Computed values

formula; symmetry; case; method; remark; result
rhombohedral Rh2CoPtAl4; R-3m; (0001) in-plane biaxial strain of +2%, no out-of-plane cell relaxation; DFT-HSE06; doubtful; "E(ε) − E(0) 14.36 meV per atom; average in-plane stress (tensile positive) 8.287 GPa"
Sn2PtS6; C2/m; -; GLLB-SC; -; calculated minimum direct band gap 2.575 eV
CsCl-type barium sulphide; -; -; PBEsol+D3(BJ); doubtful; directionally averaged hole effective mass (harmonic mean) 0.387 m0
monoclinic Ta8Nb3; C2/m; -; SevenNet-l3i5 (machine-learned potential); -; atomic volume 18.3 A^3/atom